{"compound": "reaction Ni(dmap)2* → Ni(CH3N(CH3)CH2C(CH3)O)(dmap)* + H* on Ni/Si-terminated NiSi(111)", "system": "dmap: 1-dimethylamino-2-propoxide", "method": "rev-vdW-DF2", "remark": "this method missed its lab check", "transition-state energy relative to the adsorbed reactant [eV]": 0.89, "energy of the activated complex relative to the reactant in the gas phase [eV]": -1.67}
{"compound": "Ce:ZrO2 in the antipolar Pbca phase, 6.25 cation% Ce", "system": "epitaxially strained to the (111) plane of the polar phase at -2% biaxial strain, in its own lowest-energy orientation, single Zr30Ce2O64 SQS", "method": "r2SCAN+rVV10", "volume per cation site [Å3]": 33.41, "mean in-plane stress (tensile positive) [GPa]": -7.6}
{"compound": "Al2O3 on InGaZn4O7 (both amorphous)", "system": "O atom (bonded to 2 Al at 1.75 to 1.84 Å and 1 In at 2.23 Å; 1.3 Å into the amorphous Al2O3 from the interface) in a stack", "method": "r2SCAN ΔSCF on HSE06 geometries", "remark": "atoms' shifts narrowly missed their lab check; one small model of the interface; includes this model's interface dipole", "EB − ⟨EB⟩ for O 1s (average taken inside the amorphous InGaZn4O7) [eV]": 0.22}
{"compound": "anatase TiO2 with 1 Sn for Ti in 8 formula units", "system": "(001) film at 0% biaxial strain, space group P-42m, the ideal anatase cell's axes a ≤ b, single domain at 0 K and fixed strain", "method": "DFT-LDA", "remark": "the same calculation in r2SCAN+rVV10 missed its lab check", "mean static dielectric constant ε0": 40.6, "out-of-plane static κ": 23.1, "static relative permittivity along the a axis": 49.3, "static εr along b": 49.3, "static k value in the c direction": 23.1}
{"compound": "vacuum-separated HfO2 (110) slab containing 6 cation planes and constructed from the nonpolar orthorhombic structure (space group Pbcn)", "system": "indexing cell: 4.9 × 5.7 × 5.2 Å, adsorbates: none", "method": "r2SCAN+rVV10", "remark": "not checked against measurements", "⟨M–O⟩ bond length of 2-coordinated surface O atoms [Å]": 1.99, "⟨q_Bader⟩ of surface O_2c [e]": -1.25, "⟨M–O⟩ bond length of 3-coordinated surface O atoms [Å]": 2.08, "⟨q_Bader⟩ of surface O_3c [e]": -1.34}
{"compound": "amorphous In-Ga mixed oxide with a molar In-to-Ga ratio of 3:1", "system": "O atom (neighbours In at 2.18 Å (which has 5 O), In at 2.20 Å (6 O), In at 2.22 Å (5 O), In at 2.40 Å (6 O); 2.4 Å from the defect) at an O vacancy holding one H (charge +1; as H on metal; the missing O was bonded to 4 In; nearest metals In at 2.0 Å, In at 2.4 Å, In at 2.5 Å, In at 2.6 Å and In at 3.2 Å)", "method": "r2SCAN meta-GGA", "remark": "such values missed their lab check; a learned potential made the glass", "¹⁷O quadrupole coupling C_Q (eQV_zz/h) [MHz]": -1.58, "EFG tensor asymmetry": 0.50}
{"compound": "PtAl", "space_group": "P213, cubic", "system": "substrate-free layer, 2.93 nm thick, parallel to the (100) plane, 24 atomic planes, Al/Pt-terminated top and bottom, each cut 0.92 Å above the next Al/Pt plane, 300 K, J ∥ lower-σ in-plane <100> axis", "method": "PBEsol on rescaled r2SCAN geometries", "remark": "not checked against measurements", "ballistic conductance divided by width (Gb/W) [G₀/nm]": 6.54, "ballistic conductance per unit area [×10¹⁵ S/m²]": 0.173, "conductance per unit cross section relative to bulk in the ballistic limit": 0.830, "σ/σ_bulk (same constant τ)": 0.850}
{"compound": "4-atom Ni cluster adsorbed on Si(111) whose top Si atoms each carry one CH3", "system": "unreacted with the surface", "method": "r2SCAN+rVV10", "remark": "this method missed its lab check; may include a change of the surface itself; an atom lies within the surface; the flat form isn't level", "energy of the heaped or upright form less the flat-lying form [eV]": 0.64}
{"compound": "missing O atom near the interface of amorphous HfO2 with amorphous Al2O3", "system": "5.0 Å into the amorphous Al2O3 from interface 1, total charge +2, reaction: H in the O vacancy + H on a nearby anion → the vacancy + H2", "method": "HSE06 + transition-state theory with a kT/h prefactor", "remark": "one path at one site in one model; not checked against measurements", "log10 of the forward rate constant (s⁻¹) from the ZPE-corrected barrier at 125 °C": -2.3, "log10 of the forward rate constant (s⁻¹) from the ZPE-corrected barrier at 400 °C": 4.1, "decadic logarithm of the ZPVE-corrected rate constant of the reverse reaction in s⁻¹ at 125 °C": 9.9, "decadic logarithm of the ZPVE-corrected rate constant of the reverse reaction in s⁻¹ at 400 °C": 11.4}
{"compound": "diamond-cubic germanium", "system": "Al-As pair (Al_Ge–As_Ge), at the measured lattice, charge 0, atom: Ge with 1 Al at 2.44 Å and 3 Ge at 2.44 to 2.45 Å, 2.4 Å from the defect", "method": "PBEsol ΔSCF on r2SCAN geometries", "remark": "such values missed their lab check; one k-point can split like atoms by about 0.3 eV", "Ge 2p core-level binding energy shift from the defect-free crystal [eV]": -0.34}
{"compound": "amorphous SiO2 film surface with an areal OH density of 4.1/nm²", "system": "reaction [C2H2N3]* + HfCl4 → Cl* + [C2H2N3]HfCl3 at a full inhibitor layer of 1,2,4-triazole (bound by triazole + OH* → C2H2N3* + H2O; 3.4 per nm²), 10 Pa gas pressure, 1.45 nm² cell", "method": "transition-state theory on ωB97M-V//r2SCAN+rVV10", "remark": "not checked against measurements; an unconfirmed saddle; one patch of a glass that a learned potential made; the slab has a lower form; with estimated vibrations", "kB T² d ln k/dT for the reaction from the adsorbed state at 250 °C [eV]": 1.97, "log10 of the first-order rate constant for reaction of the adsorbed species, in s⁻¹, at 250 °C": -5.9, "decadic logarithm of the reverse reaction rate constant, k in s⁻¹, at 250 °C": 4.1, "log10 of the fraction of impinging molecules that react at 250 °C": -7.0}
{"compound": "VSi2 (vanadium disilicide)", "space_group": "P6222, hexagonal", "system": "substrate-free layer, 0.35 nm thick, parallel to the (10-10) plane, 5-atomic-layer slab with two Si-terminated surfaces, each cleaved 0.64 Å above the underlying Si layer", "method": "r2SCAN meta-GGA", "remark": "magnetic here, unlike the bulk, perhaps spuriously", "relaxed interlayer distance between layers 1 and 2 from the top [Å]": 0.845, "relaxed interlayer distance between layers 2 and 3 from the top [Å]": 0.404, "relaxed interlayer distance between layers 3 and 4 from the top [Å]": 0.404}
{"compound": "HCOOH adsorbed on the Ni (111) facet", "method": "r2SCAN+rVV10//rev-vdW-DF2", "remark": "the same calculation in rev-vdW-DF2 missed its lab check on binding energies", "harmonic Gibbs free energy of adsorption at 10 Pa and 200 °C [eV]": 0.35, "harmonic Gibbs free energy of adsorption at 10 Pa and 300 °C [eV]": 0.59, "harmonic Gibbs free energy of adsorption at 10 Pa and 400 °C [eV]": 0.83}
{"compound": "an isolated pair of neutral Si and Ir atoms", "system": "lowest electronic state found, head-on collision, by centre-of-mass energy", "method": "scalar-relativistic LDA", "remark": "not checked against measurements", "minimum interatomic separation R_min in a collision at 1000 eV [Å]": 0.569, "minimum interatomic separation R_min in a collision at 3000 eV [Å]": 0.3993}
{"compound": "Ru(0001), with a quarter layer of O in hcp hollows (2×2)", "system": "surface Ru atom (bonded to 9 Ru, and to O and C of the adsorbate; 1.2 Å below the adsorbate-free surface's top heavy atom; one of 2 alike) beside the adsorbed product of the step Ru(dmbd)(CO)3 → C9H9O3Ru* + H* (Ru(dmbd)(CO)3 dissociates at a C-H bond of one of the diene's methyls; dmbd = 2,3-dimethylbutadiene), coverage 0.99 per nm²", "method": "r2SCAN ΔSCF on r2SCAN+rVV10 geometries", "remark": "its lab check passed, but had no case like this; the product may have lower forms", "Ru 3d5/2 BE (vs. EF, one-point calibration to experiment) [eV]": 279.85, "Ru 3d5/2 relative binding energy (substrate line set to zero) [eV]": -0.15, "Ru 3d5/2 initial-state shift vs. the substrate line [eV]": -0.13, "ΔBE_final(Ru 3d5/2) vs. substrate peak [eV]": -0.02}
{"compound": "rutile stannic oxide", "space_group": "P42/mnm, tetragonal", "system": "Au incorporated on the Sn sublattice, charge state +1, free-carrier scattering neglected, defect concentration 1 × 10²⁰ cm⁻³, directionally averaged", "method": "r2SCAN + T-matrix and Boltzmann transport", "remark": "this method missed its lab check on dopants that give free carriers; the defect's scattering is probably a little low", "κ_lat at 300 K with the defect modeled as a pure force-constant perturbation [W/m·K]": 41.3}
{"compound": "amorphous indium gallium zinc oxide with an atomic ratio of In:Ga:Zn = 1:3:2", "system": "O atom (bonded to 2 In and 1 Ga at 1.84 to 2.11 Å), undefected host, quenched structure no. 2", "method": "r2SCAN meta-GGA", "remark": "such values missed their lab check; a learned potential made the glass", "¹⁷O quadrupole coupling C_Q (eQV_zz/h) [MHz]": 5.26, "EFG tensor asymmetry": 0.32}
{"compound": "amorphous TiO2 with 4.1 OH per nm²", "system": "reaction MoCl5 → MoCl4* + Cl* at a full inhibitor layer of butanethiol (bound by BuSH + OH* → C4H9S* + H2O; 2.7 per nm²), less one molecule per cell,, 1.46 nm² cell", "method": "rev-vdW-DF2//r2SCAN+rVV10", "remark": "not checked against measurements; from a constrained structure, not a true saddle; one patch of a glass that a learned potential made; the top may be a constrained point on the way into the layer", "energy of the transition state with respect to the separated reactants [eV]": -0.35, "TS energy on the inhibited surface relative to that on the uninhibited surface, each at its best site [eV]": 0.76}
{"compound": "gaseous Ir(CH3O)Cl2", "method": "ωB97M-V//ωB97X-D3(BJ)", "remark": "a ground state's spin is unsure", "spin multiplicity of the ground state": 1}
{"compound": "gaseous Ir(NMe2)", "system": "name: (dimethylamido)iridium", "method": "ωB97M-V//ωB97X-D3(BJ)", "remark": "not checked against measurements", "VIE [eV]": 7.39, "EA_v [eV]": 0.64, "AEA [eV]": 0.82, "anion VDE [eV]": 1.00}
{"compound": "wet-etch step in which H2SO4 in water breaks the In-O bond of the In2O3 cluster model In(OH)2(H2O)-OIn(OH)2(H2O)", "system": "explicit solvation by 3 extra waters, 1 molar etchant in preassociated form, bond from metal to entering group formed first", "method": "PBE0-D3(BJ)/SMD//B3LYP-D4", "remark": "this method missed its lab check; the change with temperature is unreliable; the metal has fewer neighbors than in many solids, so may react far more easily than its film; the metal may hold too few waters; ωB97M-V's barriers on metals are below measured ones; forms with a further bridge, which can be much lower, were left out", "log10 of the Eyring rate constant per bond (s⁻¹) at 80 °C and 1 M preassociated etchant": 5.4, "log10 of the Eyring rate constant per bond (s⁻¹) at 160 °C and 1 M preassociated etchant": 6.6}
{"compound": "gas-phase dissociation InMe(OSiMe3)⁺ → In(OSiMe3)⁺ + CH3", "method": "ωB97M-V//ωB97X-D3(BJ)", "remark": "not checked against measurements", "0 K dissociation energy [eV]": 2.68}
{"compound": "CH2CH2CH2CH2CH2CH2CHCH ring adsorbed on Pt(111)", "method": "optB88-vdW//rev-vdW-DF2", "remark": "the same calculation in rev-vdW-DF2 missed its lab check on binding energies", "harmonic Gibbs free energy of adsorption at 10 Pa and 200 °C [eV]": -0.43, "harmonic Gibbs free energy of adsorption at 10 Pa and 300 °C [eV]": -0.14, "harmonic Gibbs free energy of adsorption at 10 Pa and 400 °C [eV]": 0.14}
{"compound": "bare Cu(111)", "system": "O atom (in C8H8O2Ru; bonded to C; one of 2 alike) of reacted tricarbonyl(1,3-cyclohexadiene)ruthenium (split into C8H8O2Ru (on Cu) and CO (on Cu)), coverage 1.14 per nm²", "method": "RPBE ΔSCF on r2SCAN+rVV10 geometries", "remark": "its lab check passed, but had no case like this; other products may be lower", "O 1s BE (vs. EF, one-point calibration to experiment) [eV]": 531.98}
{"compound": "NH2 adsorbed on Si-terminated C49-TiSi2(021) (axes a < c < b)", "method": "rev-vdW-DF2", "nearest surface Si distance from adsorbate N [Å]": 1.81, "nearest surface Ti distance from adsorbate N [Å]": 2.23, "intramolecular N–H bond length of the adsorbed species [Å]": 1.02}
{"compound": "gas-phase dissociation GeH3(OMe) → GeH2(OMe) + H", "method": "B2GP-PLYP-D3(BJ)//ωB97X-D3(BJ)", "remark": "not checked against measurements", "bond dissociation energy at 0 K [eV]": 3.45}
{"compound": "α-aluminium oxide", "space_group": "R-3c, rhombohedral", "system": "C incorporated on the O sublattice, direction-averaged, defect charge -2, carrier-phonon scattering not included", "method": "PBEsol (partly with r2SCAN force constants) + T-matrix and Boltzmann transport", "remark": "the same calculation in r2SCAN missed its lab check on dopants that give free carriers; the defect's scattering is probably a little low; the change in the bonds probably reaches beyond the atoms calculated", "defect concentration for a 10% reduction in lattice thermal conductivity at 300 K [per cm³]": 6.7e+19}
{"compound": "gas-phase reaction SiF3I → SiF3 + I", "method": "a collision-limit estimate on ωB97M(2)//PBE0-D3(BJ) with Lindemann falloff", "remark": "not checked against measurements", "log10(k_max / s⁻¹) at 300 °C in 100 Pa N2, with k_max an upper bound on the rate constant": -14.7}
{"compound": "amorphous Si4O5N2", "system": "one NH3 molecule, at one cell's lowest site, centred 2.17 Å from the nearest atom of the undisturbed glass, closest contact N to Si 1.98 Å, at rest", "method": "r2SCAN+rVV10", "remark": "a learned potential made the glass", "largest harmonic wavenumber of the guest species with the host immobilized [cm⁻¹]": 3480, "2nd highest harmonic frequency of the guest (host atoms fixed) [cm⁻¹]": 3440, "3rd highest harmonic frequency of the guest (host atoms fixed) [cm⁻¹]": 3350, "4th highest harmonic frequency of the guest (host atoms fixed) [cm⁻¹]": 1630, "5th highest harmonic frequency of the guest (host atoms fixed) [cm⁻¹]": 1610, "6th highest harmonic frequency of the guest (host atoms fixed) [cm⁻¹]": 1350}
{"compound": "ZnInGaO4 (indium gallium zinc oxide)", "space_group": "R3m, rhombohedral", "system": "V_O, ordered structure, O site coordinated by 1 Ga and 3 Zn, neutral charge state, defect concentration 1×10²⁰ cm⁻³, directionally averaged", "method": "PBEsol (partly with r2SCAN force constants) + T-matrix and Boltzmann transport", "remark": "the same calculation in r2SCAN missed its lab check; the real, disordered material conducts heat much less well; a lower structure may have been missed; this charge state may not be the stable one", "lattice thermal conductivity κL at 200 K [W/m·K]": 26.4, "lattice thermal conductivity κL at 400 K [W/m·K]": 12.6, "lattice thermal conductivity κL at 600 K [W/m·K]": 8.42}
{"compound": "isolated neutral Ti–Ru atom pair", "system": "lowest-energy electronic solution found, vs. two non-interacting atoms", "method": "scalar-relativistic ωB97M-V", "remark": "not checked against measurements", "interatomic potential energy U(r) at r = 0.6 Å [eV]": 931.6, "interatomic potential energy U(r) at r = 0.7 Å [eV]": 525.2, "interatomic potential energy U(r) at r = 0.8 Å [eV]": 293.5, "interatomic potential energy U(r) at r = 0.9 Å [eV]": 167.5, "interatomic potential energy U(r) at r = 1 Å [eV]": 96.90, "interatomic potential energy U(r) at r = 1.1 Å [eV]": 55.46}
{"compound": "otherwise H-terminated 4H-SiC(000-1)", "system": "reaction H(g) + SiH2Cl* → SiH2* + HCl(g) (abstraction by a radical) at a surface C atom, H on an adjacent C atom, 0.98 nm² surface cell", "method": "HSE06-D3(BJ)//r2SCAN+rVV10", "remark": "not checked against measurements", "E_ads before reaction (negative = bound) [eV]": -0.04, "overall reaction energy ΔE (isolated reactants → isolated products) [eV]": 0.28, "energy change on going from infinitely separated reactants to surface-bound products, before any desorb [eV]": 0.09, "desorption energy of the gas-phase product [eV]": 0.19}